DFT results

Formula & Case & Functional & Remark & Result \\
\hline
Pca2₁ Hf$_{0.5}$Zr$_{0.5}$O$_{2}$ with 12.5% Ho on cation sites, compensated by vacancies on 3.12% of O sites & unstressed, one Hf$_{14}$Zr$_{14}$Ho$_{4}$O$_{62}$ special quasi-random structure, single-domain, long axis labelled 1, positive 3 along the polarization relative to the fluorite parent phase & DFT-LDA & not checked against measurements; functionals disagree widely & piezoelectric tensor component e$_{33}$ -0.80 C/m2 \\
polar orthorhombic (Pca21) Hf0.5Zr0.5O2 with Si on 6.25% of the cation sites and Ce on 6.25% of the cation sites & stress-free, one quasi-random Hf14Zr14Si2Ce2O64 cell, single domain, axis 1 the long one and 3 along the polarization as counted from fluorite & r2SCAN+rVV10 & not checked against measurements & piezoelectric tensor component e$_{33}$ -2.20 C/m2; piezoelectric tensor component e$_{31}$ -1.69 C/m2; piezoelectric tensor component e$_{32}$ -2.16 C/m2; piezoelectric tensor component e$_{15}$ -0.22 C/m2; piezoelectric tensor component e$_{24}$ 0.80 C/m2 \\
Pca2₁ Hf$_{0.5}$Zr$_{0.5}$O$_{2}$ with 6.25% Na on cation sites, compensated by vacancies on 4.69% of O sites & unstressed, one Hf$_{15}$Zr$_{15}$Na$_{2}$O$_{61}$ special quasi-random structure, single-domain, long axis labelled 1, positive 3 along the polarization relative to the fluorite parent phase & HSE & not checked against measurements & piezoelectric tensor component e$_{33}$ -0.37 C/m2; piezoelectric tensor component e$_{31}$ 0.76 C/m2; piezoelectric tensor component e$_{32}$ -1.55 C/m2; piezoelectric tensor component e$_{15}$ 0.32 C/m2; piezoelectric tensor component e$_{24}$ 0.72 C/m2 \\
Hf$_{0.5}$Zr$_{0.5}$O$_{2}$:(Sr,Ta) in the polar Pca2₁ phase, on 3.12% and 6.25% of cation sites respectively & unstressed, one Zr$_{15}$Hf$_{14}$Ta$_{2}$SrO$_{64}$ special quasi-random structure, single-domain, long axis labelled 1, positive 3 along the polarization relative to the fluorite parent phase & DFT-LDA & not checked against measurements & piezoelectric tensor component e$_{33}$ -1.61 C/m2; piezoelectric tensor component e$_{31}$ -1.31 C/m2; piezoelectric tensor component e$_{32}$ -1.51 C/m2; piezoelectric tensor component e$_{15}$ -0.14 C/m2; piezoelectric tensor component e$_{24}$ 0.79 C/m2 \\
wurtzite GaN with 33.3% Nd on the cation sublattice & single-domain, fully relaxed Ga$_{32}$Nd$_{16}$N$_{48}$ supercell, one special quasi-random structure & r2SCAN+rVV10 & not checked against measurements & piezoelectric tensor component e$_{33}$ 1.23 C/m2; piezoelectric tensor component e$_{31}$ -0.80 C/m2; piezoelectric tensor component e$_{15}$ -0.50 C/m2; effective piezoelectric stress coefficient e$_{31}$,f of a clamped film -1.41 C/m2 \\
vacancy-compensated, anion-doped Pca2₁ Hf$_{0.5}$Zr$_{0.5}$O$_{2}$ with N on 3.12% of anion sites and 1.56% of O sites empty & ε$_{biax}$ = -2%, (001) film, one Hf$_{16}$Zr$_{16}$O$_{61}$N$_{2}$ SQS, monodomain, axes: 1 long, 3 along P (P = 0 in fluorite) & r2SCAN+rVV10 & not checked against measurements; functionals disagree widely & piezoelectric tensor component e$_{33}$ -0.56 C/m2 \\
ZrO$_{2}$ in the polar orthorhombic Pca2_1 structure with Sr replacing 3.12% of the cations and O vacancies on 1.56% (compensating) and 1.56% (uncompensated) of the O sites & unstressed, one Zr$_{31}$SrO$_{62}$ special quasi-random structure, single-domain, long axis labelled 1, positive 3 along the polarization relative to the fluorite parent phase & HSE & not checked against measurements & piezoelectric tensor component e$_{33}$ -1.35 C/m2; piezoelectric tensor component e$_{31}$ -1.58 C/m2; piezoelectric tensor component e$_{32}$ -1.66 C/m2; piezoelectric tensor component e$_{15}$ -0.26 C/m2; piezoelectric tensor component e$_{24}$ 0.61 C/m2 \\
non-centrosymmetric orthorhombic Pca21 ZrO$_{2}$ co-substituted with N on 1.56% of the anion positions and Cl on 1.56% of the anion positions & σ = 0, Zr$_{32}$O$_{62}$NCl simulation cell, monodomain, direction 1 = longest axis, direction 3 = +P defined from the fluorite structure & r2SCAN+rVV10 & not checked against measurements & piezoelectric tensor component e$_{33}$ -1.63 C/m2; piezoelectric tensor component e$_{31}$ -1.73 C/m2; piezoelectric tensor component e$_{32}$ -1.93 C/m2; piezoelectric tensor component e$_{15}$ -0.27 C/m2; piezoelectric tensor component e$_{24}$ 0.70 C/m2 \\
HfO$_{2}$:(Y,Mo) in the polar Pca2₁ phase, on 6.25% and 3.12% of cation sites respectively & unstressed, one Hf$_{29}$Y$_{2}$MoO$_{64}$ special quasi-random structure, single-domain, long axis labelled 1, positive 3 along the polarization relative to the fluorite parent phase & GGA-PBEsol & not checked against measurements & piezoelectric tensor component e$_{33}$ -1.43 C/m2; piezoelectric tensor component e$_{31}$ -1.84 C/m2; piezoelectric tensor component e$_{32}$ -1.55 C/m2; piezoelectric tensor component e$_{15}$ -0.25 C/m2; piezoelectric tensor component e$_{24}$ 0.72 C/m2 \\
polar orthorhombic (Pca21) HfO2 with La on 12.5% of the cation sites and compensating vacancies on 3.12% of the O sites, with the dopants filling adjacent cation planes in turn, normal to the polar phase's b axis & stress-free, Hf28La4O62 cell, single domain, axis 1 the long one and 3 along the polarization as counted from fluorite & DFT-LDA & not checked against measurements & piezoelectric tensor component e$_{33}$ -2.26 C/m2; piezoelectric tensor component e$_{31}$ 0.43 C/m2; piezoelectric tensor component e$_{32}$ -1.68 C/m2; piezoelectric tensor component e$_{15}$ 0.26 C/m2; piezoelectric tensor component e$_{24}$ 0.69 C/m2 \\
Hf$_{0.5}$Zr$_{0.5}$O$_{2}$:(Ge,Ce) in the polar Pca2₁ phase, on 6.25% and 6.25% of cation sites respectively & unstressed, one Hf$_{14}$Zr$_{14}$Ge$_{2}$Ce$_{2}$O$_{64}$ special quasi-random structure, single-domain, long axis labelled 1, positive 3 along the polarization relative to the fluorite parent phase & r²SCAN & not checked against measurements & piezoelectric tensor component e$_{33}$ -1.79 C/m2; piezoelectric tensor component e$_{31}$ -2.26 C/m2; piezoelectric tensor component e$_{32}$ -1.75 C/m2; piezoelectric tensor component e$_{15}$ -0.47 C/m2; piezoelectric tensor component e$_{24}$ 1.05 C/m2 \\
Si-substituted Pca2₁ Hf$_{0.75}$Zr$_{0.25}$O$_{2}$, 6.25% of cation sites & unstressed, one Hf$_{23}$Zr$_{7}$Si$_{2}$O$_{64}$ special quasi-random structure, single-domain, long axis labelled 1, positive 3 along the polarization relative to the fluorite parent phase & GGA-PBEsol & not checked against measurements & piezoelectric tensor component e$_{33}$ -1.96 C/m2; piezoelectric tensor component e$_{31}$ -2.41 C/m2; piezoelectric tensor component e$_{32}$ -1.61 C/m2; piezoelectric tensor component e$_{15}$ -0.57 C/m2; piezoelectric tensor component e$_{24}$ 0.89 C/m2 \\
Hf$_{0.5}$Zr$_{0.5}$O$_{2}$:(Ba,Ta) in the polar Pca2₁ phase, on 3.12% and 6.25% of cation sites respectively & unstressed, one Zr$_{15}$Hf$_{14}$Ta$_{2}$BaO$_{64}$ special quasi-random structure, single-domain, long axis labelled 1, positive 3 along the polarization relative to the fluorite parent phase & GGA-PBEsol & not checked against measurements & piezoelectric tensor component e$_{33}$ -1.49 C/m2; piezoelectric tensor component e$_{31}$ -1.80 C/m2; piezoelectric tensor component e$_{32}$ -1.63 C/m2; piezoelectric tensor component e$_{15}$ -0.21 C/m2; piezoelectric tensor component e$_{24}$ 0.83 C/m2 \\
wurtzite AlN co-doped with Ga (4.17% of cation sites) and Gd (4.17% of cation sites) & single-domain, fully relaxed Al$_{44}$Ga$_{2}$Gd$_{2}$N$_{48}$ supercell, one special quasi-random structure & DFT-LDA & not checked against measurements & piezoelectric tensor component e$_{33}$ 1.64 C/m2; piezoelectric tensor component e$_{31}$ -0.65 C/m2; piezoelectric tensor component e$_{15}$ -0.39 C/m2; effective piezoelectric stress coefficient e$_{31}$,f of a clamped film -1.20 C/m2 \\
vacancy-compensated, anion-doped Pca2₁ ZrO$_{2}$ with C on 3.12% of anion sites and 3.12% of O sites empty & σ = 0, Zr$_{32}$C$_{2}$O$_{60}$ simulation cell, monodomain, direction 1 = longest axis, direction 3 = +P defined from the fluorite structure & DFT-LDA & not checked against measurements & piezoelectric tensor component e$_{33}$ -0.88 C/m2; piezoelectric tensor component e$_{31}$ 0.00 C/m2; piezoelectric tensor component e$_{32}$ -1.07 C/m2; piezoelectric tensor component e$_{15}$ 0.08 C/m2; piezoelectric tensor component e$_{24}$ 1.05 C/m2 \\
polar orthorhombic (Pca21) ZrO2 with La on 12.5% of the cation sites and W on 6.25% of the cation sites & stress-free, one quasi-random Zr26La4W2O64 cell, single domain, axis 1 the long one and 3 along the polarization as counted from fluorite & HSE & not checked against measurements & piezoelectric tensor component e$_{33}$ -2.11 C/m2; piezoelectric tensor component e$_{31}$ -3.22 C/m2; piezoelectric tensor component e$_{32}$ -1.53 C/m2; piezoelectric tensor component e$_{15}$ -0.42 C/m2; piezoelectric tensor component e$_{24}$ 0.17 C/m2 \\